DFT results

* clean (001) face of TiSi2 in the C54 structure, surface Si atom (bonded to Si and 4 Ti, and to Ti of the adsorbate; level with the adsorbate-free surface's top heavy atom) beside reacted Ti(NEtMe)4 (split into C9H24N3Ti (on Si and Ti) and C3H8N (on Ti)), coverage 0.64 per nm²: r2SCAN ΔSCF on r2SCAN+rVV10 geometries (remark: its lab check passed, but had no case like this; the thin slab distorts; the surface is metastable, as it has a lower form; other products may be lower) core-level Si 2p3/2 binding energy (from the Fermi level, calibrated to one measured line) 98.64 eV, core-level Si 2p3/2 binding-energy shift (relative to the substrate's own line) -0.33 eV, initial-state part of the Si 2p3/2 shift (relative to the substrate's own line) -0.19 eV, final-state (screening) part of the Si 2p3/2 shift (relative to the substrate's own line) -0.14 eV
* wurtzite aluminum nitride, H_i-Mg_Al complex, net spin 1 μB at charge +1 and 0 μB at charge 0: DFT-HSE06 (remark: from an extrapolated curve; such values missed their lab check) relaxation energy (charge +1, from the geometry of charge 0) 0.53 eV, Huang Rhys factor (charge +1, from the geometry of charge 0) 8.5
* non-crystalline Ga-Zn oxide of metal composition Ga:Zn = 1:5, Ga atom (bonded to 4 O; 3.84 Å from the defect) at interstitial H (charge +1; as a hydroxyl; nearest metals Zn at 2.5 Å, Zn at 2.6 Å, Zn at 2.6 Å, Zn at 2.7 Å and Zn at 2.7 Å): HSE06 on r2SCAN geometries (remark: such values missed their lab check; a learned potential made the glass; includes a lasting rearrangement of the glass) quadrupole coupling C_Q of ⁷¹Ga 13.5 MHz
* ScF3(100) (5-fold-coordinated site), ligand transfer F* + AlCl(CH3)2 → Cl* + AlF(CH3)2, which hands Cl to a top Sc atom (originally bonded to 5 F; already with 2 Cl in place of as many F), 1.62 nm² cell: rev-vdW-DF2//r2SCAN+rVV10 (remark: not checked against measurements) adsorption energy before reaction (negative if bound) -1.97 eV
* amorphous InGaZnO4, Ga atom (bonded to 4 O; 3.26 Å from the defect) at interstitial H (charge -1; as H on metal; nearest metals In at 1.8 Å, In at 2.2 Å, Zn at 2.4 Å, Ga at 3.1 Å and Ga at 3.3 Å): DFT-r2SCAN (remark: not checked against measurements; a learned potential made the glass; usually not the lowest form at this charge; includes a lasting rearrangement of the glass; without the cell's charged background, about 0.2 eV higher per unit of positive charge; with the core hole its sign may differ) initial-state Ga 1s binding-energy shift (relative to its element's mean in the defect-free film) 0.20 eV, initial-state Ga 1s binding-energy shift (relative to the same atom without the defect) 0.12 eV
* GaN:Mg,Ge (12.5 and 12.5 cat%, respectively), layered hexagonal structure with the layers fixed flat, stress-free, one quasi-random Ga36Mg6Ge6N48 cell: DFT-r2SCAN (remark: the same calculation in HSE06 missed its lab check) calculated band gap (counting any defect levels) 1.50 eV
* Ti-doped tetragonal Hf0.25Zr0.75O2 (P42/nmc) with 6.25% of the cation sites substituted, stress-free, one quasi-random Zr23Hf7Ti2O64 cell: r2SCAN+rVV10 density 6.950 g/cm³
* bare MgO(100), ordered monolayer of the amine C18H39N (R-NH2 → RNH2*, R = octadecyl), 3.25 molecules per nm², 2 per cell: rev-vdW-DF2 (remark: not checked against measurements) reaction energy per molecule (from the uncoated surface and the gas, negative if favourable) -2.08 eV, reaction energy per area (from the uncoated surface and the gas, negative if favourable) -6.8 eV/nm²
* osmium monosilicide (Pm-3m, cubic), free-standing 1.25 nm thick (110) film, 6 atomic layers: RPBE on rescaled r2SCAN geometries density of states at the Fermi level 0.408 states/(eV atom)
* V2AlC (P63/mmc), Rh migration by the vacancy mechanism, on Al's site, paired with a vacancy of Al: RPBE on r2SCAN geometries (remark: the same calculation in r2SCAN missed its lab check) activation energy of diffusion at a fixed vacancy concentration 0.99 eV
* zinc blende silicon carbide, Ir_Si center, net spin 0 μB at charge +1 and 1 μB at charge 0: DD-r2SCAN + one-dimensional multiphonon theory with HSE06 coupling (remark: from an extrapolated curve; near or past the s-wave limit, so it only shows fast capture; such values missed their lab check badly, and real capture can be far faster) direct multiphonon capture cross-section at 300 K (electron capture at charge +1) 6e-14 cm²
* Rh(CO)2 on Al/Rh-terminated RhAl(110) with 5.9 preadsorbed Al(CH3) per nm², 1.01 nm² cell: rev-vdW-DF2 net Bader charge on the adsorbate -1.65 e, work function change on adsorption 0.58 eV, highest harmonic wavenumber of the adsorbate 1961 cm-1
* hydroxylated anatase TiO2(001), with 4.7 terminal OH per nm², surface Ti atom (bonded to 4 O, and to 2 F of the adsorbate; 1.6 Å below the adsorbate-free surface's top heavy atom) beside reacted NF3 (split into NO (with O from the slab, with no bond to the surface) and 3 × F (on Ti)), coverage 0.78 per nm²: HSE06 ΔSCF on r2SCAN+rVV10 geometries (remark: its lab check passed, but had no case like this; the real surface's full reconstruction is left out; other products may be lower; less sure for a transition metal in a compound) core-level Ti 2p3/2 binding-energy shift (relative to the substrate's own line) 0.12 eV
* an N vacancy with added H near the interface of Si2N2O on Si(001), 0.2 Å into the Si from interface 1: DFT-r2SCAN (remark: one site in one model; one charge is only metastable; the passivant doesn't stay bonded at the defect; the defect moves or rebonds away from this site; includes a wider rearrangement of the stack; its depth differs with its charge; the same calculation in HSE06 missed its lab check) transition level above valence band of Si (+2/0) -0.50 eV
* non-crystalline In–Ga–Zn oxide with [In]:[Ga]:[Zn] = 1:1:4, Zn atom (bonded to 5 O; to 4 O without the defect; 2.94 Å from the defect) at interstitial H (charge -1; as a hydroxyl; nearest metals Zn at 2.3 Å, Zn at 2.5 Å, Zn at 2.5 Å, Zn at 2.6 Å and Ga at 2.9 Å): HSE06 on r2SCAN geometries (remark: such values missed their lab check; a learned potential made the glass; it may ionize in a larger cell; metals trap two of the electrons, and in HSE06 such forms are almost never as stable as charge +1; includes a lasting rearrangement of the glass) quadrupole coupling C_Q of ⁶⁷Zn -15.8 MHz
* [In(H2O)6]3+ + C5H8NO2- = [In(C5H8NO2)(H2O)4]2+ + 2 H2O (aqueous), ligand, in any protonation state: L-prolinate: LC-ωPBE-D3(BJ)/SMD//B3LYP-D4 with no outer waters (remark: the same calculation in ωB97M-V/SMD missed its lab check; the method's mean absolute error on like measurements is 10.4 log units) log10 of the binding constant at 25 °C 20.5
* monoclinic zirconia, Pd_Zr center, charge +2, spin 1, about C1 symmetry, nucleus: Zr with 7 O at 2.03 to 2.33 Å, 2.33 Å from the atom with the most spin: DFT-HSE06 (remark: not checked against measurements; a lower, rearranged state exists) quadrupole coupling eQVzz/h of ⁹¹Zr -48.3 MHz, field-gradient asymmetry η 0.25
* amorphous form of Ga2O3, O atom (bonded to 2 Ga at 1.76 to 1.78 Å), defect-free, quenched sample 5: LAK on r2SCAN geometries (remark: such values missed their lab check; a learned potential made the glass) quadrupole coupling C_Q of ¹⁷O -5.83 MHz
* HfO2 (polar orthorhombic Pca2₁) doped with Ba on 6.25% of the cation sublattice and charge-balanced by vacancies on 3.12% of O sites, (001) film at -2% biaxial strain, one quasi-random Hf30Ba2O62 cell, single domain, axis 1 the long one and 3 along the polarization as counted from fluorite: DFT-PBEsol (remark: not checked against measurements) elastic constant C11 402 GPa, elastic constant C22 328 GPa, elastic constant C33 360 GPa, elastic constant C23 125 GPa, elastic constant C13 129 GPa, elastic constant C12 168 GPa
* Al(111) (clean surface), ordered monolayer of the phosphonic acid C18H39O3P (R-PO(OH)2 → RPO3H* + ½ H2, R = octadecyl): r2SCAN+rVV10 on rev-vdW-DF2 geometries (remark: this kind of calculation missed its lab check) packing density with the lowest energy per molecule (out of 3.63, 4.15 and 4.84) 3.63 molecules/nm²
* decomposition of adsorbed Al(CH3)3 to adsorbed Al(CH3)2 and CH3 over the rhodium (211) surface with 7.5 preadsorbed CH3 per square nanometer, 1.07 nm² cell: harmonic transition-state theory on r2SCAN+rVV10//rev-vdW-DF2 (remark: the same calculation in rev-vdW-DF2 missed its lab check on clean surfaces' barriers; an adsorbed state may be short-lived; it may split as it lands; the layer rearranges into a higher form than its reference, and a lower one may exist; the slab's lower magnetic state isn't used; may be too fast, as any rise to the separated fragments isn't counted) log10 of the forward rate constant in s⁻¹ (200 °C) 2.1, log10 of the forward rate constant in s⁻¹ (300 °C) 3.4, log10 of the forward rate constant in s⁻¹ (400 °C) 4.3
* ZB GaN containing 37.5% zinc and 12.5% molybdenum (cation basis), stress-free, one quasi-random Ga24Zn18Mo6N48 cell: DFT-PBEsol (remark: not checked against measurements; a structure wasn't relaxed in its final electronic state; a structure has almost no gap, so the k-mesh may be too coarse; sensitive to the k-mesh or electronic state) energy relative to the wurtzite phase -42.0 meV per formula unit
* hafnium oxide (Pca21, orthorhombic), Sr_Hf-C_O complex, charge -1, at a 3-fold site of O, C1 symmetry: PBEsol at r2SCAN's lattice bond length C-O (at the defect) 1.452 Å
* ZrO2 (polar orthorhombic Pca2₁) doped with Sr on 6.25% of the cation sublattice and charge-balanced by vacancies on 3.12% of O sites, clamped to the polar phase's (001) plane at -2% biaxial strain, in its own lowest orientation, one quasi-random Zr30Sr2O62 cell: r2SCAN+rVV10 (remark: not checked against measurements) shortest edge of the pseudocubic cell 4.965 Å, middle edge of the pseudocubic cell 5.188 Å, longest edge of the pseudocubic cell 5.319 Å
* zinc blende Si0.5Ge0.5 (F-43m, cubic), Hg_Si center, an ordered alloy, charge -1, spin 1/2, about Cs symmetry, nucleus: Hg with 4 Ge at 2.50 to 2.63 Å, part of the defect, 2.63 Å from the atom with the most spin: r2SCAN on HSE06 geometries (remark: sensitive to the k-mesh; the isotropic part lacks core polarization) isotropic ¹⁹⁹Hg hyperfine coupling a -372 MHz, axial ¹⁹⁹Hg hyperfine coupling b (A∥ = a + 2b) 126 MHz
* adsorbed Cl2 on clean In0.5Ga0.5As(110), coverage 0.69 per nm², intact: HSE06-D3//r2SCAN+rVV10 (remark: the same calculation in r2SCAN+rVV10 missed its lab check; the alloy is an ordered stand-in; at best metastable, as a reacted form is lower in r2SCAN+rVV10) adsorption energy (negative if bound) -0.54 eV
* ordered ZnSe0.25S0.75 (P-43m, cubic), Mo_i center, an ordered alloy: DD-RSH-CAM (remark: a lower state may be missing; less sure for a partly filled d or f shell; this method missed its lab check) transition level above valence band (+3/+2) 1.17 eV, transition level below conduction band (+3/+2) 2.53 eV, transition level above valence band (+2/+1) 2.10 eV, transition level below conduction band (+2/+1) 1.61 eV, transition level above valence band (+1/0) 3.06 eV, transition level below conduction band (+1/0) 0.65 eV
* A-lanthanum oxide, H_i-Zr_La complex, charge +1, spin 1/2, about C1 symmetry, nucleus: La with 7 O at 2.35 to 2.73 Å, 3.44 Å from the atom with the most spin: DD-PBE0 on HSE06 geometries (remark: this charge is never the stable one) net spin on the atom (in its Voronoi cell) 0.011 electrons
* gaseous SnH3(hmds), name: (bis(trimethylsilyl)amido)trihydridotin: ωB97X-D3(BJ) Hirshfeld charge on the Sn atom 0.46 e, Hirshfeld charge on each lone H on the central Sn -0.08 e, Hirshfeld charge on the bis(trimethylsilyl)amido ligand -0.19 e
* SiH3-SiH3/OH⁻ etch reaction (silicon cluster model, Si-Si bond breaking, aqueous), no further explicit waters, etchant at 1 mol/L, associative path: ωB97M-V/C-PCM//B3LYP-D4 (remark: this method missed its lab check; no saddle was found, so a constrained structure stands in for it; in ωB97M-V/SMD it lies below a neighboring minimum, so is no barrier from that side; with so few waters the separated reactants lie too high, so the etchant seems too reactive) Gibbs energy of the second transition state relative to the separated reactants (Si-Si breaks, 25 °C) -51.0 kJ/mol
* initially bare β-Si3N4(10-10), after adsorbing 9.1 H per nm², reaction H(g) → H(surface), 1.32 nm² cell: RPBE//r2SCAN+rVV10 (remark: not checked against measurements; a rebuilt layer, which a real surface needn't reach) mean reaction energy (from zero up to this coverage) -3.68 eV
* reaction Ir(EtCp)(cod)* → Ir(cyclo[CCH2CH2CHCHCH2CH2CH])(EtCp)* + H* on Ir(211) precovered with 7.7 O per nm², 1.82 nm² cell, cod: 1,5-cyclooctadiene: harmonic transition-state theory on RPBE//rev-vdW-DF2 (remark: the barrier may be too high, as the path starts above the reactants' lowest state; any barrier to entering the layer is left out; may be too fast, as any rise to the separated fragments isn't counted) log10 of the reaction probability per collision from the gas (300 °C, if the layer doesn't block it) -25.2